SrIr3B2 [P6/mmm]; PET-OMat-S (machine-learned potential); volume: 13.9 Å³ per atom
ordered BeCd₀.₅Zn₁.₅Se₃ [P3m1]; HSE06; theoretical smallest direct gap: 2.379 eV